Simulation summary

DFT-PBEsol gives Ag4PtSr [P-6m2, no. 187] a formation energy from the elements of -0.26 eV/atom.
r²SCAN+U predicts that ordered W0.5Mo0.5O3 [P-1, no. 2] (remark: without LO-TO splitting) has a highest phonon wavenumber at q = 0 (without LO–TO splitting) of 1051 cm-1.
r²SCAN+rVV10 gives ordered Sn0.5Si0.5Se2 [I-42m, no. 121] a formation energy from the elements of -0.42 eV/atom.
DFT-HSE06 predicts that Al7Mg4YC8 [P3m1, no. 156] has a net magnetic moment μ of 0.00 μB/atom.